Computed values

According to PBEsol ΔSCF on r2SCAN+rVV10 geometries, a surface As atom (bonded to 3 In, and to Ti of the adsorbate; 0.4 Å below the adsorbate-free surface's top heavy atom) beside the adsorbed product of the step TiCl4 → TiCl3* + Cl* on clean (110) surface of InAs (coverage = 0.64/nm2) (remark: its lab check passed, but had no case like this; its calibration, in a metal, may not carry over; the product may have lower forms) has a binding energy Eb of the arsenic 3d5/2 level with respect to the vacuum level of the surface without adsorbates (calibrated to one measured line) of 45.69 eV.
According to r2SCAN+rVV10 on rescaled r2SCAN geometries, the bound S–vacancy pair, with the vacancy on the C site, in TaC [Fm-3m, No. 225] (S adjacent to 6 Ta and 12 C, including the cost of creating the C vacancy, relative to gas-phase S2 and pure carbon) (remark: not checked against measurements) has an energy of solution ΔE_sol (ZPE not included) of 0.86 eV and a solution energy with zero-point vibrational energy (ZPVE) evaluated at the r2SCAN level of 0.91 eV.
At the HSE06 ΔSCF on r2SCAN+rVV10 geometries level, a surface O atom (bonded to H and Si, and to Si of the adsorbate; donating an H bond to O; level with the adsorbate-free surface's top heavy atom) beside intact adsorbed SiCl2 on OH- and H-passivated Si(100)-2×1 (one of each per dimer, OH lining one side of the row and H the other) (coverage = 0.85/nm2) (remark: its lab check passed, but had no case like this; the surface is metastable, as it has a lower form; at best metastable, as a reacted form is lower) shows a binding energy Eb of the oxygen 1s level with respect to the vacuum level of the surface without adsorbates (calibrated to one measured line) of 537.68 eV.
At the r2SCAN meta-GGA level, the point defect O(i) in bixbyite In2O3 [Ia-3, No. 206] (charge -2, C3 symmetry, local vibrational mode: the 3rd highest of 3, 2-fold degenerate) (remark: its lab check passed, but had no case like this; less sure, as it changed much in a smaller cell; may lie within the host's longitudinal optical band) shows a harmonic vibrational frequency of 640 1/cm and a harmonic frequency ω with the defect oxygen atom labeled as ¹⁸O instead of ¹⁶O of 635 1/cm.
According to r2SCAN meta-GGA, dissolved Ir in TaN [P-62m] (rich limits set by the pure elements or spontaneous vacancies, ignoring other compounds) (remark: not checked against measurements; may not be converged with the cell's size; this route is in doubt) has a Ta-rich equilibrium activation enthalpy of interstitial diffusion, with its most stable site as the zero of energy of 7.05 eV and a N-rich equilibrium activation enthalpy of interstitial diffusion, with its most stable site as the zero of energy of 9.74 eV.
According to r2SCAN-D4//PBE0-D3(BJ), the gas-phase reaction CH3CH2NH2 → C2H4 + NH3 (remark: the same calculation in ωB97M-V missed its lab check on main-group barriers) has a transition-state enthalpy relative to reactants at 298 K, one step of 270.9 kJ/mol.
At the r2SCAN on HSE06 geometries level, the point defect Ir(Si) in 4H-SiC (4H polytype, charge -2, spin 3/2, on the hexagonal site of Si, about C3v symmetry, nucleus: C with 4 Si at 1.87 to 1.90 Å, 4.8 Å from the atom with the most spin, mean of 3 alike) (remark: in a test radical the isotropic part was over 25% off the all-electron value) shows a carbon-13 contact hyperfine coupling of 4.32 MHz and a ¹³C anisotropic hyperfine parameter b (A∥ = a + 2b) of 0.40 MHz.
At the TASK on r2SCAN+rVV10 geometries level, a polar Pca2_1 ZrO2(001) slab between the (110) faces of two tungsten electrodes shorted together (8 cation planes thick, bcc W strained to fit the film, abrupt single-domain model, polarization counted from cubic fluorite, with 1/2 O added and 1/2 H added for each outermost cation at its top interface, polarized toward the top interface) (remark: not checked against measurements) shows a top-contact Schottky barrier for electrons minus that of the stoichiometric contact of -0.65 eV.
At the DD-PBE0 on HSE06 geometries level, the F(O)–Zr(La) center in hexagonal La2O3 [P-3m1, No. 164] (charge +1, spin 1/2, on the O site with 6 La at a mean 2.73 Å, about C1 symmetry, nucleus: La with 7 O at 2.31 to 2.80 Å, 3.73 Å from the atom with the most spin) (remark: hardly checked against measurements for such a metal; the isotropic part lacks core polarization) shows an isotropic part of the ¹³⁹La hyperfine tensor of 50.0 MHz and a ¹³⁹La dipolar hyperfine term A_dip (A∥ = A_iso + 2A_dip) of -0.98 MHz.
At the TASK on r2SCAN geometries level, Na-doped ZnTe (F-43m, 5.6×10²⁰ cm⁻³, 3.12% of Zn sites substituted) (ordered neutral dopants, r2SCAN+rVV10 lattice parameters of the pristine host, spin-orbit coupling neglected) (remark: not checked against measurements) shows a band velocity at the Fermi surface normalized to the undoped band's (corrected for the dopant array's band folding) of 0.91, a band-unfolding weight on the Fermi surface of 88 %, a Na-derived fraction of the band at the Fermi level EF of 0.1 % and a site-projected band weight at the Fermi surface (replaced atom, before doping) of 0.5 %.
At the HSE06 hybrid DFT level, the point defect Ag(Mo) in rhombohedral MoS2 (remark: less sure for a partly filled d or f shell; a charge may not be stable; a lower state may be missing) shows a trap level Et − Ev (-/2-) of 1.04 eV and a trap depth Ec − Et (-/2-) of 0.26 eV.
According to r2SCAN meta-GGA, an O atom (bonded to 4 In; 3.62 Å from the defect) at interstitial H (charge -1; as a hydroxyl; nearest metals Zn at 2.5 Å, Zn at 2.7 Å, In at 2.8 Å, In at 2.8 Å and In at 2.9 Å) in amorphous In-Zn-O with In:Zn = 5:1 (remark: not checked against measurements; a learned potential made the glass; it may ionize in a larger cell; metals trap two of the electrons, and in HSE06 such forms are almost never as stable as charge +1; without the cell's charged background, about 0.2 eV higher per unit of positive charge; with the core hole its sign may differ) has an initial-state chemical shift of the O 1s binding energy from its mean in the defect-free film of 0.23 eV and an initial-state chemical shift of the O 1s XPS binding energy from the same atom's defect-free value of 0.17 eV.